* Al$_{5}$As$_{6}$In (C2, monoclinic): r2SCAN+D3(BJ) calculated widest band gap in the vicinity of the Fermi level 1.819 eV, calculated energy gap between occupied and unoccupied states 1.819 eV
* CsMo$_{3}$S$_{3}$ (0001) (P6$_{3}$/m, hexagonal), 8.8-Å-thick slab: r2SCAN+rVV10 electron affinity 4.03 eV
* CoCu$_{3}$In$_{6}$ (11$\bar{2}$0) (P3m1, trigonal), 6.7-Å-thick slab: HSE06 calculated band gap E$_{g}$ 0.00 eV
* AlGa$_{6}$InN$_{8}$ (P3m1, trigonal), neutral missing nitrogen atom ($\mathrm{v_{N}}$) (site 3 of 8), 48 atoms per supercell, pure elements as reference: PBEsol defect formation energy 3.64 eV
* B$_{2}$CaIr$_{2}$ (Fddd, orthorhombic): SevenNet-0 (machine-learned potential) heat of formation -0.67 eV per atom
* Al$_{3}$AsGa$_{4}$Sb$_{6}$ (Cm, monoclinic), substitutional zinc on the gallium site ($\mathrm{Zn_{Ga}}$) (site 3 of 4), sublattice concentration 1/12: r2SCAN substitution energy E$_{sub}$ 0.51 eV
* Au$_{2}$Pd$_{5}$Zn$_{2}$ (C2/m, monoclinic): PET-OMAD-S (machine-learned potential) heat of formation -0.30 eV per atom
* BeCu$_{2}$Se$_{4}$Si (I$\bar{4}$2m, tetragonal), substitutional sulfur on the selenium site ($\mathrm{S_{Se}}$), sublattice concentration 1/16: HSE06 calculated widest band gap in the vicinity of the Fermi level 1.824 eV, calculated energy gap between occupied and unoccupied states 1.824 eV
* CuPt$_{4}$ (I4/m, tetragonal): EAM (force field) V/N 14.1 Å^3/atom
* S$_{3}$Sb$_{2}$ (P2$_{1}$/c, monoclinic), atomically thin sheet, 2 ML: rVV10 cleavage energy E$_{cl}$ 0.46 J/m^2
* PdPt$_{5}$W$_{2}$ (C222, orthorhombic): MACE-MPA-0 (machine-learned potential) Voigt–Reuss–Hill shear modulus 111.5 GPa, polycrystalline Young's modulus (Hill) 296.8 GPa, highest Gamma-point phonon wavenumber of the calculated cell 193.2 cm^-1, mixing energy relative to WPd$_{3}$ and WPt$_{3}$ in the I4/mmm structure -17.55 meV per atom, Voigt-Reuss-Hill Poisson ratio ν$_{VRH}$ 0.331, longitudinal sound velocity v$_{l}$ (polycrystalline) 4.760 km s⁻¹
* HfCo6Si6 (P6/mmm): PBEsol V/N 11.6 Å^3/atom
* HfTa2Pt2S10 (P-1), Cl substituting for S (next to 1 Hf and 2 Ta), 1 in 20: r2SCAN N(E) within ~0.4 eV of E$_{F}$ 0.315 states/eV per atom
* BBaF$_{3}$O (P2$_{1}$/c, monoclinic), substitutional nickel on the boron site ($\mathrm{Ni_{B}}$), sublattice concentration 1/8: r2SCAN (remark: doubtful: the cell isn't fully relaxed) total spin magnetic moment of the cell 3 Bohr magnetons, maximum local spin moment 1.962 Bohr magnetons
* stannite CdCu$_{2}$GeTe$_{4}$, substitutional mercury on the copper site ($\mathrm{Hg_{Cu}}$), sublattice concentration 1/8: r2SCAN+SOC (remark: doubtful: it includes the strain energy of another functional's geometry) substitution energy E$_{sub}$ 0.48 eV
* In2AlPAs2 (P-3m1), (10-10) surface, 10.0 Å film: r2SCAN N(E) within ~0.2 eV of E$_{F}$ 0.266 states/eV per atom
* Cu$_{2}$S$_{3}$Sn (Cc, monoclinic), substitutional nickel on the copper site ($\mathrm{Ni_{Cu}}$) (site 2 of 2), sublattice concentration 1/12: PBEsol calculated energy gap between occupied and unoccupied states 0.000 eV
* AlSnS2 (I4/mcm), (100) surface, 7.8 Å film: HSE06 N(E) within ~0.2 eV of E$_{F}$ 0.288 states/eV per atom
* diamond cubic Si, substitutional molybdenum ($\mathrm{Mo_{Si}}$), sublattice concentration 1/54: HSE06 calculated widest band gap in the vicinity of the Fermi level 1.352 eV, calculated energy gap between occupied and unoccupied states 1.352 eV, total spin magnetic moment of the cell 2 Bohr magnetons, maximum local spin moment 1.201 Bohr magnetons; vs lab value: undoped Si (Fd-3m): band gap 1.17 eV (indirect)
* CoPt$_{2}$W (Cmcm, orthorhombic): LAK (remark: doubtful: it includes the strain energy of another functional's geometry) heat of formation -0.12 eV per atom
* Co$_{6}$Fe$_{2}$Sc$_{5}$Zr$_{3}$ (C2, monoclinic): MACE-MPA-0 (machine-learned potential) bulk modulus B 123 GPa
* SSe$_{2}$Te$_{2}$Zn$_{5}$ (010) (Cm, monoclinic), 8.2-Å-thick slab: PBEsol calculated band gap E$_{g}$ 1.91 eV
* Cl$_{4}$Cs$_{2}$Mn (C2/m, monoclinic): PBEsol maximum local spin moment 4.337 Bohr magnetons; vs lab value: Cl4Cs2Mn (α (low-temperature, K2NiF4 type), I4/mmm): ordered moment 4.9 μB (for Mn, 4.2 K, neutron diffraction)
* AuGaSe$_{2}$ (101) (P4$_{2}$/m, tetragonal), 13.2-Å-thick slab: LDA electron affinity 4.14 eV
* Cs2AsBr5 (I4mm, #107), Ba replacing Cs, 1 out of 8: r2SCAN lattice constant a 7.951 angstrom, unit cell dimension c 9.847 angstrom, average bond length at the dopant site (10 nearest neighbors) 3.589 angstrom, per-atom volume change ΔV/V$_{0}$ -3.441 %
* Ge$_{2}$NY$_{4}$ (001) (I4/mmm, tetragonal), 7.5-Å-thick slab: TM vacuum work function 2.75 eV
* AsCuGeZr (P4/nmm, tetragonal), substitutional silicon on the germanium site ($\mathrm{Si_{Ge}}$), Si doping level: 25%: r2SCAN lattice constant a 3.694 angstrom, unit cell dimension c 9.694 angstrom, average bond length at the dopant site (8 nearest neighbors) 2.729 angstrom, per-atom volume change ΔV/V$_{0}$ -0.684 %
* BaCd$_{2}$Cs$_{2}$Se$_{4}$ (010) (C2/m, monoclinic), 6.7-Å-thick slab: PBEsol electron affinity 2.86 eV
* CuS$_{3}$ScSn (110) (Cmc2$_{1}$, orthorhombic), 10.8-Å-thick slab: WC electron affinity 3.79 eV
* AuCsSe$_{3}$ (010) (C2/c, monoclinic), 13.1-Å-thick slab: r2SCAN ionization energy 5.40 eV
* Mo$_{2}$Ni$_{3}$P$_{3}$W (Amm2, orthorhombic): r2SCAN heat of formation -0.51 eV per atom
* Rb2TeCl2Br4 (I4/m), (101) surface, 12.2 Å film: rev-vdW-DF2 (remark: doubtful: it includes the strain energy of another functional's geometry) surface energy σ 0.13 J/m^2